DFT results

MgZn$_5$O$_6$ [Cm], under biaxial strain of -1.6% in the (001) plane
functional: SevenNet-l3i5 (machine-learned potential)
E(ε) − E(0): 3.303 meV atom⁻¹
avg. in-plane stress (+ = tension): -2.689 GPa

Y$_6$ScInN$_8$ [R$\bar{3}$m], under biaxial strain of -3% in the (10$\bar{1}$0) plane
functional: PET-OMat-S (machine-learned potential)
E(ε) − E(0): 29.11 meV atom⁻¹
avg. in-plane stress (+ = tension): -11.59 GPa

Ge$_3$Si [P$\bar{4}$m2], under biaxial strain of -1% in the (100) plane
functional: Tersoff (force field)
E(ε) − E(0): 2.578 meV atom⁻¹
avg. in-plane stress (+ = tension): -1.914 GPa

CuAu-ordered AlGaAs$_2$ [P$\bar{4}$m2], under biaxial strain of +3% in the (110) plane
functional: SevenNet-0+D3(BJ) (machine-learned potential)
E(ε) − E(0): 11.53 meV atom⁻¹
avg. in-plane stress (+ = tension): 2.637 GPa